Simulation summary

UFe2P2 (space group P4/nmm) was studied in LDA+SOC, where its electronic density of states near the Fermi level (within about 0.2 eV) equals 1.234 states/eV per atom, its maximum local spin moment equals 0.054 μB and its maximum on-site orbital magnetic moment (absolute value) equals 0.071 μB.
ZrTaW (space group Imma) was studied in optB86b-vdW, where its electronic density of states near the Fermi level (within about 0.2 eV) equals 1.112 states/eV per atom.
VO$_2$ (space group Fm$\bar{3}$m) (using the WO$_2$ cell parameters) was studied in vdW-DF2, where its electronic density of states near the Fermi level (within about 0.2 eV) equals 0.974 states/eV per atom, its average Fermi velocity equals 1.057 10⁵ m/s, its spin polarization ratio near the Fermi energy equals 99.49 %, its Voigt–Reuss–Hill shear modulus equals 52.86 GPa, its Young's modulus E in the Hill approximation equals 138.5 GPa and its C$_{11}$ equals 348.5 GPa.
Within DFT (PBEsol), an ultrathin sheet of TiSn$_3$Se$_8$ is found to have an electronic density of states near the Fermi level (within about 0.2 eV) of 0.173 states/eV per atom.
TaRu$_2$RhAl$_2$ (space group P4mm) was studied in DFT-LDA, where its electronic density of states near the Fermi level (within about 0.2 eV) equals 0.477 states/eV per atom.
HfTi$_3$C$_2$N$_2$ (space group Pmmm) (biaxially strained by -0.5% in the (001) plane) was studied in DFT (PBEsol), where its electronic density of states near the Fermi level (within about 0.2 eV) equals 0.276 states/eV per atom, its strain energy equals 0.993 meV per atom and its average in-plane stress (tensile positive) equals -3.098 GPa.
Within rev-vdW-DF2, ScPbSe3 (space group Cmc21) is found to have an electronic density of states near the Fermi level (within about 0.2 eV) of 0.426 states/eV per atom.
Within r2SCAN meta-GGA, Cr5Se4 (space group I4/m) (remark: doubtful: a missing or small moment may come from starting with too little spin, or none) is found to have an electronic density of states near the Fermi level (within about 0.2 eV) of 0.375 states/eV per atom.
In$_2$Ga$_2$NSb$_3$ (space group P3m1) was studied in EV93, where its electronic density of states near the Fermi level (within about 0.2 eV) equals 0.242 states/eV per atom.
Within SCAN, Hf2Co (space group I4/mcm) is found to have an electronic density of states near the Fermi level (within about 0.2 eV) of 0.949 states/eV per atom.
Within r²SCAN+SOC, WNi$_5$Al$_4$ (space group P4/mmm) (biaxially strained by -1.5% in the (001) plane) is found to have an electronic density of states near the Fermi level (within about 0.2 eV) of 0.567 states/eV per atom.
Within GW (G0W0 from PBE), Br (space group I4/mmm) (remark: doubtful: the k-mesh, or the interpolation on it, may be too coarse) is found to have an electronic density of states near the Fermi level (within about 0.2 eV) of 0.325 states/eV per atom and an average Fermi velocity of 16.75 10⁵ m/s.
Within r2SCAN meta-GGA, ordered TaW$_{0.8}$Mo$_{0.2}$ (space group P4/mmm) (ε_[110] = -1.5%, uniaxial) is found to have an electronic density of states near the Fermi level (within about 0.2 eV) of 0.668 states/eV per atom, a strain energy of 2.138 meV per atom and a tension-positive uniaxial stress of -2.916 GPa.
IrCoAl2 (space group P4/mmm) (+3% biaxial strain in the (001) plane, other dimensions held) was studied in SCAN, where its electronic density of states near the Fermi level (within about 0.2 eV) equals 0.236 states/eV per atom, its average Fermi velocity equals 6.015 10⁵ m/s, its spin polarization ratio near the Fermi energy equals 20.37 % and its maximum local spin moment equals 0.698 μB.
Within DFT (PBEsol), Ta2TiSi2C5 (space group P3m1) is found to have an electronic density of states near the Fermi level (within about 0.2 eV) of 0.356 states/eV per atom.
Within rMS-RPBEl, Co$_4$PtNi$_4$ (space group I4/mmm) (ε_[100] = +2.4%, uniaxial) is found to have an electronic density of states near the Fermi level (within about 0.2 eV) of 0.883 states/eV per atom, a spin polarization ratio near the Fermi energy of -63.49 % and a maximum local spin moment of 1.919 μB.
Within DFT (PBEsol), Zn$_4$NiAgGa$_2$ (space group P4/mmm) is found to have an electronic density of states near the Fermi level (within about 0.2 eV) of 0.349 states/eV per atom.
ZrIrGa$_5$ (space group P4/mmm) was studied in DFT-LDA, where its electronic density of states near the Fermi level (within about 0.2 eV) equals 0.385 states/eV per atom.
Within r²SCAN+SOC, La3AuN3 (space group P4/mmm) (+1.5% uniaxial strain along [100]) is found to have an electronic density of states near the Fermi level (within about 0.2 eV) of 0.252 states/eV per atom, a strain energy of 2.022 meV per atom and a tension-positive uniaxial stress of 2.335 GPa.
Within OFR2, quaternary Heusler MnFeCoGa (space group F-43m) (+0.75% biaxial strain in the (001) plane) (remark: doubtful) is found to have an electronic density of states near the Fermi level (within about 0.2 eV) of 0.687 states/eV per atom, an average Fermi velocity of 1.211 10⁵ m/s, a spin polarization ratio near the Fermi energy of 87.90 % and a maximum local spin moment of 2.837 μB.
Within DFT (PBEsol), D023 MnPd$_3$ (biaxially strained by -4.5% in the (001) plane) is found to have an electronic density of states near the Fermi level (within about 0.2 eV) of 0.878 states/eV per atom, a spin polarization ratio near the Fermi energy of -4.89 %, a maximum local spin moment of 3.805 μB, a strain energy of 40.93 meV per atom and an average in-plane stress (tensile positive) of -11.49 GPa. As measured, unstrained MnPd3 (tetragonal, I4/mmm) has an ordered moment of 4.1 μB (for Mn, 77 K).
ordered LaAs$_{0.8}$Sb$_{0.2}$ (space group I4/mmm) was studied in AM05, where its electronic density of states near the Fermi level (within about 0.2 eV) equals 0.093 states/eV per atom.
BaLuCuFeO$_5$ (space group P4mm) (ε_[110] = +0.75%, uniaxial) was studied in DFT (PBEsol) (remark: not the ground state), where its electronic density of states near the Fermi level (within about 0.2 eV) equals 0.256 states/eV per atom, its spin polarization ratio near the Fermi energy equals -10.10 %, its maximum local spin moment equals 3.409 μB, its strain energy equals 0.592 meV per atom and its tension-positive uniaxial stress equals 2.089 GPa.
alpha-NbPd$_3$ was studied in DFT (PBEsol), where its electronic density of states near the Fermi level (within about 0.2 eV) equals 0.468 states/eV per atom and its average Fermi velocity equals 4.566 10⁵ m/s.
Within DFT (PBEsol), NiPtBi3 (space group P21/m) (at 6 GPa) is found to have an electronic density of states near the Fermi level (within about 0.2 eV) of 0.447 states/eV per atom.
Within rev-vdW-DF2, TiTaRe$_4$ (space group F$\bar{4}$3m) is found to have an electronic density of states near the Fermi level (within about 0.2 eV) of 1.281 states/eV per atom.
Within WC, ZrAu$_5$Ag$_2$ (space group I4/mmm) (using the ZrPd$_5$Ag$_2$ cell parameters) is found to have an electronic density of states near the Fermi level (within about 0.2 eV) of 0.351 states/eV per atom.
Within r2SCAN meta-GGA, Ti$_5$Al (space group Cmmm) (biaxially strained by -0.8% in the (001) plane) (remark: doubtful: the average over energy may be far from the value at the Fermi level itself, and can even change the other way) is found to have an electronic density of states near the Fermi level (within about 0.2 eV) of 1.185 states/eV per atom.
Cu$_3$CS$_4$ (space group I$\bar{4}$2m) (ε_[001] = +1%, uniaxial) was studied in HSE06 hybrid DFT (remark: doubtful: the average over energy may be far from the value at the Fermi level itself, and can even change the other way), where its electronic density of states near the Fermi level (within about 0.2 eV) equals 0.571 states/eV per atom.
Sn$_2$VSe$_4$Te$_2$ (space group P3m1) was studied in LAK, where its electronic density of states near the Fermi level (within about 0.2 eV) equals 0.549 states/eV per atom.
Within r²SCAN+rVV10, Zr2PdSi2 (space group P4/mbm) (remark: doubtful: the average over energy may be far from the value at the Fermi level itself, and can even change the other way) is found to have an electronic density of states near the Fermi level (within about 0.2 eV) of 0.369 states/eV per atom.
MgTaIr$_2$ (space group Fm$\bar{3}$m) was studied in r²SCAN+SOC, where its electronic density of states near the Fermi level (within about 0.2 eV) equals 0.801 states/eV per atom.